Computed values

| Crystal | Symmetry | Method | Result |
|---|---|---|---|
| orthorhombic Zn2Sn intermetallic | Imm2, #44 | r²SCAN | absorption of a small sphere in water (400 to 700 nm) 7.6 μm²/μm³; absorption of a small sphere in water (700 to 1350 nm) 2.2 μm²/μm³ |
| triclinic C10H11NO4 | P-1, #2 | r²SCAN+rVV10 | nearest neighbours (H–O) 1.01 Å; nearest neighbours (C–H) 1.08 Å; nearest neighbours (C–O) 1.21 Å; nearest neighbours (C–C) 1.34 Å; nearest neighbours (C–N) 1.38 Å |
| cubic rubidium calcium plutonium oxide Rb4CaPu3O12 | Im-3m, #229 | r²SCAN | net magnetic moment 0.30 μB per atom |
| triclinic C13H19N3S2 | P-1, #2 | r²SCAN+rVV10 | formation energy -0.05 eV per atom |
| trigonal thorium tin iodide ThSnI6 | P-31c, #163 | r²SCAN+rVV10 | electron mass (in the ab plane) 1.1 m_e; electron mass (along c) 0.63 m_e |
| cubic mercury iridium sulfide HgIr2S4 | Fd-3m, #227 | r²SCAN | nearest neighbours (Ir–S) 2.38 Å; nearest neighbours (Hg–S) 2.56 Å |
| orthorhombic Pd6AgAu5 intermetallic | Cmmm, #65 | r²SCAN | mean Bader charge (Pd) 0.07 e; mean Bader charge (Ag) 0.19 e; mean Bader charge (Au) -0.13 e |
| hexagonal AcAgHg intermetallic | P-6m2, #187 | r²SCAN | field gradient Vzz (Ac) 13.4 ×10²¹ V/m²; field gradient's asymmetry (Ac) 0.00; field gradient Vzz (Ag) 15.5 ×10²¹ V/m²; field gradient's asymmetry (Ag) 0.00 |
| monoclinic cesium cerium scandium sulfide Cs2Ce2ScS6 | C2/m, #12 | r²SCAN+rVV10 | electrons per atom (filled shells, Cs 5p) 6.0; band centre from the Fermi level (filled shells, Cs 5p) -8.87 eV; electrons per atom (filled shells, Ce 5d) 2.0; electrons per atom (filled shells, Ce 4f) 1.1; band centre from the Fermi level (filled shells, Ce 4f) -0.92 eV; electrons per atom (filled shells, Sc 3d) 1.5 |
| tetragonal DyFe4Al8 intermetallic | I4/mmm, #139 | r²SCAN | states at the Fermi level 0.47 per eV per atom |
| triclinic calcium silver iridium oxide Ca2AgIrO6 | P1, #1 | r²SCAN | elastic constant (C24) 21.5 GPa; elastic constant (C25) -4.9 GPa; elastic constant (C26) 0.4 GPa; elastic constant (C34) 23.4 GPa; elastic constant (C35) 7.3 GPa; elastic constant (C36) 0.7 GPa |
| monoclinic cesium nickel protactinium sulfide CsNiPaS3 | P21/m, #11 | HSE | calculated least direct gap 1.12 eV |
| Sc2Ti2C3 | C2/m | r²SCAN | unscreened plasma energy of free electrons 2.57 eV; least unscreened plasma energy over polarisations 1.95 eV; lowest plasmon 13.07 eV; sunlight absorbed by an opaque piece 55 %; daylight through a 10 nm film 38 %; width of hyperbolic range 0.00 eV |
| CaMgAg | Cmcm | r²SCAN | mean Bader charge (Ca) 1.33 e; mean Bader charge (Mg) 1.02 e; mean Bader charge (Ag) -2.35 e |
| hexagonal Sr6PdBi2 intermetallic | P-62m, #189 | r²SCAN+rVV10 | formation energy -0.72 eV per atom |
| hexagonal Ba4SrIn5Sn intermetallic | P-6m2, #187 | r²SCAN | wavelength (dip in reflectance) 460 nm; reflectance (dip in reflectance) 49 % |
| tetragonal LuOI | P4/nmm, #129 | HSE | calculated least direct gap 4.57 eV; calculated band gap with spin-orbit coupling 3.99 eV; calculated least direct gap with spin-orbit coupling 4.17 eV |
| hexagonal W3Te4Se2 | P-6m2, #187 | r²SCAN + SOC | valence spin splitting 470 meV; conduction spin splitting 18 meV |
| Hf2Co3Ni | R-3m | r²SCAN | quadrupole coupling size (Co) 24.8 MHz; highest NQR line (Co) 5.20 MHz; field gradient Vzz (Ni) -3.89 ×10²¹ V/m²; field gradient's asymmetry (Ni) 0.00; quadrupole coupling size (Ni) 15.2 MHz; highest NQR line (Ni) 7.62 MHz |
| tetragonal strontium magnesium zinc silicide SrMg2ZnSi | I4mm, #107 | r²SCAN | volume 23.1 Å³ per atom |
| CaGaB3O7 | Cmme | r²SCAN | hole mass (along a) 0.86 m_e; hole mass (along b) 2.3 m_e; hole mass (along c) 2.8 m_e |
| orthorhombic iron gallium germanide Fe14GaGe | Cmmm, #65 | r²SCAN | states at the Fermi level 0.53 per eV per atom |
| hexagonal lanthanum nickel antimonide La6NiSb2 | P-62m, #189 | r²SCAN+rVV10 | bulk modulus 46 GPa |
| gamma-Ti3O5 | - | r²SCAN+U | bulk over shear modulus 2.20; longitudinal sound speed 8.50 km/s; transverse sound speed 4.52 km/s; mean sound speed 5.05 km/s; Debye temperature 678 K; minimum lattice thermal conductivity 2.0 W/(m K) |
| rhombohedral magnesium scandium tantalum oxide Mg2ScTaO6 | R3, #146 | r²SCAN | hole mass (in the ab plane) 2.6 m_e; hole mass (along c) 2.9 m_e |
| monoclinic C12H12Cl4N2O4 | C2/c, #15 | r²SCAN+rVV10 | calculated least direct gap 4.06 eV |
| Cs3Tl(SO4)2 | P-3m1 | r²SCAN | volume 20.0 Å³ per atom |
| monoclinic C2H3ON5 | P21/m, #11 | r²SCAN+rVV10 | distance to the next valence band 0.00 eV |
| tetragonal WCoNi2 intermetallic | I-4m2, #119 | r²SCAN | electrons per atom (filled shells, W 5d) 5.1; band centre from the Fermi level (filled shells, W 5d) -3.54 eV; electrons per atom (filled shells, Co 3d) 7.8; band centre from the Fermi level (filled shells, Co 3d) -2.26 eV; electrons per atom (filled shells, Ni 3d) 8.8; band centre from the Fermi level (filled shells, Ni 3d) -2.39 eV |
| triclinic rubidium plutonium vanadium oxide Rb2Pu3VO12 | P1, #1 | r²SCAN shifted to the HSE06 gap | calculated onset above band gap 0.11 eV; onset of direct absorption at 10 per μm 4.00 eV; direct absorption at 589 nm 0.00 per μm; efficiency of an ideal solar cell 0.5 μm thick by direct absorption 8.1 % |
| monoclinic sodium lithium ruthenium oxide Na3Li2RuO6 | C2/m, #12 | r²SCAN | field gradient Vzz (Li) 0.04 ×10²¹ V/m²; field gradient's asymmetry (Li) 0.41; quadrupole coupling size (Li) 0.041 MHz; highest NQR line (Li) 0.021 MHz; field gradient Vzz (Ru) -4.12 ×10²¹ V/m²; field gradient's asymmetry (Ru) 0.73 |
| tetragonal scandium ruthenium germanide Sc2RuGe2 | P4/mbm, #127 | r²SCAN | mean Bader basin volume (Sc) 11.0 Å³; mean Bader basin volume (Ru) 23.0 Å³; mean Bader basin volume (Ge) 20.6 Å³ |